When Sn₃SiGe₄ (#215) is calculated with DFT-PBEsol, the formation energy is 0.07 eV/atom.
We ran optB88-vdW on Pb_Ga (site 1 of 4) in AlGa₄P₄As (#8) (substituted fraction x = 1/12) and found that its theoretical largest energy gap near the Fermi level is 0.773 eV and its theoretical HOMO-LUMO gap is 0.000 eV.
When neutral Cuᵢ in MnMgS₂ (#6) (32-atom supercell, referenced to the pure elements) is calculated with SevenNet-0 (machine-learned potential), the formation energy E_f is 0.96 eV.
We ran DFT-HSE06 on a sheet of Mo₃Se₄S₂ and found that its ionization potential is 5.90 eV.
When tetragonal CaTiO3 (I4/mcm) is calculated with DFT-HSE06, the theoretical electronic band gap is 3.76 eV. In the lab, CaTiO3 (perovskite) shows a band gap of 3.5 eV (approximate value).
We ran DFT-r2SCAN on Cs3Rb2Ca2As3 (Imm2) and found that its bulk modulus B_0 is 20 GPa.
When C substituting for N in AlBNP (Pmm2) (25% C) is calculated with DFT-r2SCAN, the density of states within about 0.4 eV of the Fermi energy is 0.122 states/eV per atom.
When Ta₂AsP (#44) is calculated with PET-MAD-S 1.6 (machine-learned potential), the G_VRH is 105.1 GPa and the Young's modulus E in the Hill approximation is 261.8 GPa.
We ran MACE-MPA-0 (machine-learned potential) on La2Si3N4O3 (P-421m) and found that its formation energy is -2.21 eV/atom.
When the IrRu (112̄0) surface (#166) (film thickness 6.7 Å) is calculated with DFT-PBEsol, the density of states within about 0.2 eV of the Fermi energy is 1.339 states/eV per atom.
We ran DFT-PBEsol on the TaNaO₃ (112̄0) surface (#161) (film thickness 8.2 Å) and found that its average nearest-neighbor distance is 1.991 Å, its film thickness (nucleus to nucleus) is 7.482 Å and its minimum distance between any two atoms is 1.802 Å.
When the ZnO (101̄0) surface (film thickness 8.5 Å) is calculated with DFT-PBE, the γ_surf is 0.84 J/m2.